First-principles data

[r2SCAN meta-GGA] 8H-silicon carbide(11-20) surface: semilocal EA = 4.01 eV, depth of the valence band maximum below the vacuum level in semilocal DFT = 6.15 eV; vs measured: SiC (4H, P63mc): electron affinity = 3.7 eV (approximate); SiC (phase not stated): ionisation energy = 6.46 eV (p-type; sum of electron affinity and band gap)
[r2SCAN+rVV10] NH4Be2(BO3)F2 (R3), (11-20) surface (remark: from the mean of two faces 0.5 eV apart; a learned potential puts a cut that couldn't be used 0.46 J/m² lower): semilocal EA = 1.97 eV, depth of the valence band maximum below the vacuum level in semilocal DFT = 8.64 eV